{"compound": "Pnma HfSi(001) on R-3m Ge4As2Te7(0001)", "method": "r2SCAN+rVV10 with HSE06 band edges", "remark": "this method failed a lab check: a barrier's change between two metals on one substrate", "electron barrier [eV]": 0.07}